First-principles data

Compound  Space group  Theory  Remark  Phonon-limited resistivity at 300 K [μΩ cm]
Y6Al2N  Fm-3m  DFT-PBEsol  doubtful: two programs disagree under PBEsol  57